DFT results

rev-vdW-DF2 predicts that the band of the N-C stretch of CH3 bonded to N (mixed with the N-C stretch of CH2 bonded to C and N; the highest in wavenumber of 3 such; one mode per cell) at the reacting site after the step O-H* + Hf(NEtMe)4 → O-Hf(NEtMe)3* + HNEtMe on a-SiO$_{2}$ (4.1 OH/nm²) (A$_{cell}$ = 1.5 nm²) (remark: such values missed their lab check in r2SCAN+rVV10; one small patch, and a learned potential made the glass; the product may have lower forms) has a harmonic wavenumber of 1150 cm-1.

GGA-PBEsol gives the band of the C-H stretch of CH3 bonded to C (mixed with the C-H stretch of CH2 bonded to C and Ga; one mode per cell) at the reacting site after the step O-H* + GaEt3 → O-GaEt2* + C2H6 on HfO$_{2}$($\bar{1}$11) (monoclinic, hydroxylated, terminal OH 2.3/nm², bridging OH 2.3/nm²) (A$_{cell}$ = 1.3 nm²) (remark: not checked against measurements; the product may have lower forms; rough, from few k-points) an infrared intensity (per cell, summed over both in-plane directions) of 6.6 km/mol.